Simulation summary

r²SCAN predicts that orthorhombic Mn9Fe11Ge12 (Amm2) has an enthalpy of formation of -0.09 eV per atom.
r²SCAN+rVV10 predicts that orthorhombic In4Se5 (Pbcm) has a mean atomic volume of 29.2 Å³ per atom.
r²SCAN predicts that a (3 1 0) slab of cubic Zr3NbO (Pm-3m) has a surface energy of 1.93 J m⁻².
r²SCAN predicts that monoclinic Ni37B36 (C2) has an enthalpy of formation of -0.18 eV per atom.